## Si–O bond cleavage in SiF3-OSiH3 (a cluster model of SiO2) by HF2⁻ in aqueous solution, no extra explicit H2O, [etchant] = 1 M, associative mechanism
ωB97M-V/SMD//B3LYP-D4 results
remark: this method missed its lab check; with so few waters the barrier may be far off
Δ‡G at 25 °C (greatest increase from the reactants or any preceding local minimum): 60.7 kJ/mol
log10 of the Eyring rate constant per bond (s⁻¹) at 25 °C and 1 M etchant: 2.2
common logarithm of the per-bond second-order rate constant k_2 in L mol⁻¹ s⁻¹ (Eyring theory, 25 °C, infinite dilution): 8.0

## Si–O bond cleavage in SiF3-OSi(OH)3 (a cluster model of SiO2) by HF in aqueous solution, no extra explicit H2O, [etchant] = 1 M, associative mechanism
ωB97M-V/C-PCM//B3LYP-D4 results
remark: this method missed its lab check
Δ‡G at 25 °C (greatest increase from the reactants or any preceding local minimum): 105.2 kJ/mol
log10 of the Eyring rate constant per bond (s⁻¹) at 25 °C and 1 M etchant: -5.6

## Si–O bond cleavage in Si(OH)2F-OSi(OH)3 (a cluster model of SiO2) by HF in aqueous solution, 1 further explicit water, [etchant] = 1 M, associative path, not the lowest found
LC-ωPBE-D3(BJ)/SMD//B3LYP-D4 results
remark: this method missed its lab check
Δ‡G at 25 °C (greatest increase from the reactants or any preceding local minimum): 61.1 kJ/mol

## NH3-aided aqueous reaction of water with the SiO2 model cluster Si(OH)F2-OSi(OH)3 that breaks the Si–O bond, with 3 extra explicit water molecules and 1 M etchant, via an associative route
LC-ωPBE-D3(BJ)/SMD//B3LYP-D4 results
remark: this method missed its lab check
Δ‡G at 25 °C (greatest increase from the reactants or any preceding local minimum): 57.7 kJ/mol
log10 of the Eyring rate constant per bond (s⁻¹) at 25 °C and 1 M etchant: 2.7

## the aqueous oxidation of the Si-P bond of Si(OH)3-PH2 (a cluster model of phosphorus-doped silicon) by peracetic acid, 3 further explicit waters, etchant at 1 mol/L, an alternative to the lowest path found, multistep oxidation
PBE0-D3(BJ)/SMD//B3LYP-D4 results
remark: this method missed its lab check
Δ‡G at 25 °C (greatest increase from the reactants or any preceding local minimum): 69.7 kJ/mol

## aqueous-phase rupture of the Si–O linkage in Si(OH)3-OGe(OH)3, a cluster mimicking the oxide on SiGe, by H3PO4 in the presence of H3O⁺, 1 M pre-complexed etchant, +3 explicit H2O, associative route
LC-ωPBE-D3(BJ)/SMD//B3LYP-D4 results
remark: this method missed its lab check
Δ‡G at 25 °C (greatest increase from the reactants or any preceding local minimum): 57.0 kJ/mol
log10 of the per-bond transition state theory rate in s⁻¹ at 25 °C with 1 M preformed etchant complex: 2.8

## Ge-Ge bond oxidation of Ge(GeH3)(SiH3)(OH)-GeH3 (SiGe cluster model) by peracetic acid in aqueous solution, microsolvated by 3 additional waters, 1 mol/L etchant, concerted oxidation
ωB97M-V/SMD//B3LYP-D4 results
remark: this method missed its lab check; ωB97M-V's barriers for Ge and SiGe are far above those from measured etch rates
Δ‡G at 25 °C (greatest increase from the reactants or any preceding local minimum): 119.6 kJ/mol
log10 of the Eyring rate constant per bond (s⁻¹) at 25 °C and 1 M etchant: -8.2
common logarithm of the per-bond second-order rate constant k_2 in L mol⁻¹ s⁻¹ (Eyring theory, 25 °C, infinite dilution): -8.2

## aqueous Si-H bond oxidation of an edge SiH-H on a Si₁₀ cluster model of H-terminated Si(100), by H2O2 (with HF), 3 additional explicit water molecules, 1 M preassociated etchant, single-step oxidation
r2SCAN-D4/SMD//B3LYP-D4 results
remark: this method missed its lab check
Δ‡G at 25 °C (greatest increase from the reactants or any preceding local minimum): 93.4 kJ/mol
log10 of the per-bond transition state theory rate in s⁻¹ at 25 °C with 1 M preformed etchant complex: -3.6

## Si–N bond cleavage in the silicon oxynitride cluster model Si(OSiH3)2(NH2)-NHSiH3 by H3PO4 together with H3O⁺ in aqueous solution, 1 M pre-complexed etchant, +3 explicit H2O, associative route
ωB97M-V/SMD//B3LYP-D4 results
remark: this method missed its lab check; probably overstates the barrier, as another protonated group would leave first; ωB97M-V's Si-N barriers are far below those from measured etch rates
Δ‡G at 25 °C (greatest increase from the reactants or any preceding local minimum): 18.9 kJ/mol
log10 of the per-bond transition state theory rate in s⁻¹ at 25 °C with 1 M preformed etchant complex: 9.5

## aqueous cleavage of the In-N bond of In(NH2)2(NH3)-NHIn(NH2)2(NH3) (a cluster model of InN) by H2O2 (keeping its O-O bond), plus 3 explicit H2O, etchant conc. 1 M, route beginning with attachment of the incoming group to the metal
ωB97M-V/C-PCM//B3LYP-D4 results
remark: this method missed its lab check; the metal has fewer neighbors than in many solids, so may react far more easily than its film; the metal may hold too few waters; ωB97M-V's barriers on metals are below measured ones; forms with a further bridge, which can be much lower, were left out
Δ‡G at 25 °C (greatest increase from the reactants or any preceding local minimum): 48.8 kJ/mol
log10 of the Eyring rate constant per bond (s⁻¹) at 25 °C and 1 M etchant: 4.2

## Hf–O bond cleavage of the Hf(OH)3–OAl(OH)2(H2O) cluster (a doped/mixed HfO2 model) by OH⁻ in water, 3 additional explicit water molecules, 1 M etchant, hydrolysis
PBE0-D3(BJ)/SMD//B3LYP-D4 results
remark: this method missed its lab check; the metal has fewer neighbors than in many solids, so may react far more easily than its film; the metal may hold too few waters; ωB97M-V's barriers on metals are below measured ones; forms with a further bridge, which can be much lower, were left out
Δ‡G at 25 °C (greatest increase from the reactants or any preceding local minimum): 46.6 kJ/mol
log10 of the Eyring rate constant per bond (s⁻¹) at 25 °C and 1 M etchant: 4.6

## the aqueous cleavage of the In-N bond of In(NH2)2(NH3)-NHIn(NH2)2(NH3) (a cluster model of InN) by F⁻, 3 further explicit waters, etchant at 1 mol/L, a path on which the metal first binds the new group
r2SCAN-D4/SMD//B3LYP-D4 results
remark: this method missed its lab check; the metal has fewer neighbors than in many solids, so may react far more easily than its film; the metal may hold too few waters; ωB97M-V's barriers on metals are below measured ones; forms with a further bridge, which can be much lower, were left out
Δ‡G at 25 °C (greatest increase from the reactants or any preceding local minimum): 42.8 kJ/mol
log10 of the Eyring rate constant per bond (s⁻¹) at 25 °C and 1 M etchant: 5.3

## Hf-N bond-breaking reaction in wet etching of an oxidized hafnium nitride surface (modeled as the cluster HfF3-NHHf(OH)3) by aqueous HCl, 1 M pre-complexed etchant, +3 explicit H2O, new metal-ligand bond forms first
r2SCAN-D4/SMD//B3LYP-D4 results
remark: this method missed its lab check; the metal has fewer neighbors than in many solids, so may react far more easily than its film; the metal may hold too few waters; ωB97M-V's barriers on metals are below measured ones; forms with a further bridge, which can be much lower, were left out
Δ‡G at 25 °C (greatest increase from the reactants or any preceding local minimum): 61.9 kJ/mol
log10 of the per-bond transition state theory rate in s⁻¹ at 25 °C with 1 M preformed etchant complex: 2.0

## the aqueous cleavage of the Si-N bond of Si(OH)3-NHSiH3 (a cluster model of silicon nitride) by HF, 4 further explicit waters, etchant at 1 mol/L, associative path
ωB97M-V/C-PCM//B3LYP-D4 results
remark: this method missed its lab check; ωB97M-V's Si-N barriers are far below those from measured etch rates
Δ‡G at 25 °C (greatest increase from the reactants or any preceding local minimum): 53.4 kJ/mol
log10 of the Eyring rate constant per bond (s⁻¹) at 25 °C and 1 M etchant: 3.4

## aqueous cleavage of the Si-O bond of Si(C(CH3)3)(OH)2-OSiH3 (a cluster model of a low-k film or a silane's monolayer) by water, associative mechanism, in pure water, 3 extra water molecules treated explicitly
PBE0-D3(BJ)/SMD//B3LYP-D4 results
remark: this method missed its lab check
Δ‡G at 25 °C (greatest increase from the reactants or any preceding local minimum): 115.3 kJ/mol
log10(k_Eyring/s⁻¹) per bond at 25 °C in pure water: -7.4

## SiF3-NHSiH3 + NH4⁺/HF2⁻ reaction in water (Si–N cleavage, silicon nitride cluster model), associative route in 1 M pre-associated etchant with 3 extra explicit solvent waters, an alternative to the lowest-lying route located
ωB97M-V/SMD//B3LYP-D4 results
remark: this method missed its lab check; rough, as a constrained structure stands in for a saddle; the vibrations don't confirm a saddle; ωB97M-V's Si-N barriers are far below those from measured etch rates
Δ‡G at 25 °C (greatest increase from the reactants or any preceding local minimum): 34.1 kJ/mol

## Si–O bond cleavage in SiF3-OSi(OH)3 (a cluster model of SiO2) by OH⁻ in aqueous solution, 1 further explicit water, etchant at 1 mol/L, a second alternative to the lowest path found, associative path
PBE0-D3(BJ)/SMD//B3LYP-D4 results
remark: this method missed its lab check; with so few waters the barrier may be far off
Δ‡G at 25 °C (greatest increase from the reactants or any preceding local minimum): 93.6 kJ/mol

## Si–Si bond oxidation in Si(SiH3)(OH)2-SiH3 (Si cluster model) by aqueous ClO⁻, microsolvated by 3 additional waters, 1 mol/L etchant, concerted oxidation
r2SCAN-D4/SMD//B3LYP-D4 results
remark: this method missed its lab check; only the oxidant's O transfer was searched, and its Cl transfer may be much faster
Δ‡G at 25 °C (greatest increase from the reactants or any preceding local minimum): 39.7 kJ/mol
log10 of the Eyring rate constant per bond (s⁻¹) at 25 °C and 1 M etchant: 5.8

## aqueous cleavage of the Si-H bond of Si-H at a corner of a ten-atom cage cut from silicon and capped with H, as on a (111) face (a cluster model of silicon) by OH⁻ with N(CH3)4⁺, 1 M pre-complexed etchant, +3 explicit H2O, associative route
r2SCAN-D4/SMD//B3LYP-D4 results
remark: this method missed its lab check
Δ‡G at 25 °C (greatest increase from the reactants or any preceding local minimum): 69.5 kJ/mol
log10 of the per-bond transition state theory rate in s⁻¹ at 25 °C with 1 M preformed etchant complex: 0.6

## the aqueous oxidation of the Ga-As bond of Ga(OH)2(H2O)-AsH2 (a cluster model of GaAs) by HO2⁻, 3 further explicit waters, etchant at 1 mol/L, an alternative to the lowest path found, multistep oxidation
PBE0-D3(BJ)/SMD//B3LYP-D4 results
remark: this method missed its lab check; the metal has fewer neighbors than in many solids, so may react far more easily than its film; the metal may hold too few waters; ωB97M-V's barriers on metals are below measured ones
Δ‡G at 25 °C (greatest increase from the reactants or any preceding local minimum): 93.9 kJ/mol

## Al–P bond cleavage in Al(OH)2(H2O)-PH2 (a cluster model of AlP) by HCl in aqueous solution, 1 M pre-complexed etchant, +3 explicit H2O, new metal-ligand bond forms first
ωB97M-V/SMD//B3LYP-D4 results
remark: this method missed its lab check; the metal has fewer neighbors than in many solids, so may react far more easily than its film; the metal may hold too few waters; ωB97M-V's barriers on metals are below measured ones
Δ‡G at 25 °C (greatest increase from the reactants or any preceding local minimum): 44.8 kJ/mol
log10 of the per-bond transition state theory rate in s⁻¹ at 25 °C with 1 M preformed etchant complex: 4.9

## the aqueous cleavage of the Si-Ge bond of Si(OH)3-GeH3 (a cluster model of SiGe) by water (helped by H3PO4), 3 further explicit waters, etchant at 1 mol/L, an alternative to the lowest path found, associative path
ωB97M-V/C-PCM//B3LYP-D4 results
remark: this method missed its lab check; ωB97M-V's barriers for Ge and SiGe are far above those from measured etch rates
Δ‡G at 25 °C (greatest increase from the reactants or any preceding local minimum): 105.6 kJ/mol

## aqueous oxidation of the Si-H bond of Si(OSiH3)3-H (a cluster model of silicon's native oxide) by H2SO5, 3 more explicit waters, c(etchant) = 1 mol/L, etchant preassembled, oxidation in multiple steps
r2SCAN-D4/SMD//B3LYP-D4 results
remark: this method missed its lab check
Δ‡G at 25 °C (greatest increase from the reactants or any preceding local minimum): 86.3 kJ/mol
log10 of the per-bond transition state theory rate in s⁻¹ at 25 °C with 1 M preformed etchant complex: -2.3

## silicon–chlorine bond cleavage by HF in aqueous media on a halogen-etched silicon surface modeled as a Si(SiH3)3–Cl cluster, with 4 extra explicit water molecules and 1 M etchant, via an associative route
r2SCAN-D4/SMD//B3LYP-D4 results
remark: this method missed its lab check
Δ‡G at 25 °C (greatest increase from the reactants or any preceding local minimum): 38.3 kJ/mol
log10 of the Eyring rate constant per bond (s⁻¹) at 25 °C and 1 M etchant: 6.1

## Si–Si bond oxidation in Si(SiH3)F2-SiH3 (Si cluster model) by aqueous HO2⁻, 1 extra explicit H2O, etchant concentration 1 mol/L, multi-step oxidative route
PBE0-D3(BJ)/SMD//B3LYP-D4 results
remark: this method missed its lab check; with so few waters the barrier may be far off
Δ‡G at 25 °C (greatest increase from the reactants or any preceding local minimum): 26.1 kJ/mol
log10 of the Eyring rate constant per bond (s⁻¹) at 25 °C and 1 M etchant: 8.2

## the aqueous oxidation of the Ge-Ge bond of GeH(OH)2-GeH3 (a cluster model of germanium) by H2O2 with NH3, 3 further explicit waters, etchant at 1 mol/L, its parts already together, multistep oxidation
ωB97M-V/C-PCM//B3LYP-D4 results
remark: this method missed its lab check; ωB97M-V's barriers for Ge and SiGe are far above those from measured etch rates
Δ‡G at 25 °C (greatest increase from the reactants or any preceding local minimum): 100.6 kJ/mol
log10 of the per-bond transition state theory rate in s⁻¹ at 25 °C with 1 M preformed etchant complex: -4.8

## wet-chemical Ge-H bond oxidation by aqueous H2O2 in a Ge(SiH3)2(OH)-H cluster representing SiGe, stepwise oxidation mechanism, 3 additional explicit waters, etchant concentration 1 mol/L
LC-ωPBE-D3(BJ)/SMD//B3LYP-D4 results
remark: this method missed its lab check; ωB97M-V's barriers for Ge and SiGe are far above those from measured etch rates
Δ‡G at 25 °C (greatest increase from the reactants or any preceding local minimum): 173.7 kJ/mol
log10 of the Eyring rate constant per bond (s⁻¹) at 25 °C and 1 M etchant: -17.6

## aqueous-phase HF attack that cleaves the Hf–O bond of the Hf-silicate model cluster HfF3-OSi(OH)3, +3 explicit H₂O, c(etchant) = 1 mol/L, metal first coordinates the entering group, alternative to the most favorable path found
ωB97M-V/C-PCM//B3LYP-D4 results
remark: this method missed its lab check; the metal has fewer neighbors than in many solids, so may react far more easily than its film; the metal may hold too few waters; ωB97M-V's barriers on metals are below measured ones; forms with a further bridge, which can be much lower, were left out
Δ‡G at 25 °C (greatest increase from the reactants or any preceding local minimum): 35.5 kJ/mol

## Si–Ge bond cleavage in Si(GeH3)(SiH3)(OH)-GeH3 (a cluster model of SiGe) by OH⁻ in aqueous solution, with 3 extra explicit water molecules and 1 M etchant, via an associative route
r2SCAN-D4/SMD//B3LYP-D4 results
remark: this method missed its lab check; ωB97M-V's barriers for Ge and SiGe are far above those from measured etch rates
Δ‡G at 25 °C (greatest increase from the reactants or any preceding local minimum): 60.9 kJ/mol
log10 of the Eyring rate constant per bond (s⁻¹) at 25 °C and 1 M etchant: 2.1

## the aqueous cleavage of the Zr-O bond of Zr(OH)3-OZr(OH)3 (a cluster model of ZrO2) by H2O2 (keeping its O-O bond), 3 further explicit waters, etchant at 1 mol/L, an alternative to the lowest path found, a path on which the metal first binds the new group
ωB97M-V/SMD//B3LYP-D4 results
remark: this method missed its lab check; the metal has fewer neighbors than in many solids, so may react far more easily than its film; the metal may hold too few waters; ωB97M-V's barriers on metals are below measured ones; forms with a further bridge, which can be much lower, were left out
Δ‡G at 25 °C (greatest increase from the reactants or any preceding local minimum): 60.6 kJ/mol

## aqueous HF cleavage of the B-N bond of the B(NH2)2-NHB(NH2)2 cluster, a model of boron nitride, with 3 extra explicit water molecules and 1 M etchant, via an associative route
r2SCAN-D4/SMD//B3LYP-D4 results
remark: this method missed its lab check; probably overstates the barrier, as another protonated group would leave first
Δ‡G at 25 °C (greatest increase from the reactants or any preceding local minimum): 39.8 kJ/mol
log10 of the Eyring rate constant per bond (s⁻¹) at 25 °C and 1 M etchant: 5.8

## Ti–O bond cleavage in Ti(OH)3-OTi(OH)3 (a cluster model of TiO2) by F⁻ in aqueous solution, 1 further explicit water, etchant at 1 mol/L, an alternative to the lowest path found, a path on which the metal first binds the new group
ωB97M-V/SMD//B3LYP-D4 results
remark: this method missed its lab check; the metal has fewer neighbors than in many solids, so may react far more easily than its film; the metal may hold too few waters; with so few waters the barrier may be far off; ωB97M-V's barriers on metals are below measured ones; forms with a further bridge, which can be much lower, were left out
Δ‡G at 25 °C (greatest increase from the reactants or any preceding local minimum): 56.0 kJ/mol